Calculated properties

Task: estimate the r²SCAN+U result for CdCr₂O₈Tb (space group I-4m2).
Answer: distance between the nearest chromium and oxygen atoms 1.65 Å, distance between the nearest terbium and oxygen atoms 2.29 Å and distance between the nearest cadmium and oxygen atoms 2.34 Å